First-principles data

crystal  symmetry  system  method  remark  result  experiment
β-HgS  F-43m  +2% biaxial strain in the (001) plane  PBEsol  -  energy relative to the unstrained cell 2.433 meV/atom; mean in-plane stress, positive in tension 0.793 GPa  -
GaN4Sc2Y  Cmmm  biaxial ε_∥ = -1.6%, (001) plane  r²SCAN  -  lowest optical phonon at the zone centre (negative if imaginary) 100.8 cm⁻¹  -
rhombohedral Al4C3  -  uniaxial [1-100] strain of -1.5%  DD-r²SCANH  -  calculated band gap 2.2 eV  unstrained Al4C3 (R-3m): band gap 3.0 eV (approximate value)
wurtzite ZnO  P63mc  -  PBEsol  doubtful: two programs disagree under PBEsol  lattice thermal conductivity across the c axis at 300 K 46.88 W/(m K)  thermal conductivity 60 W/(m K) (wurtzite, in the basal plane)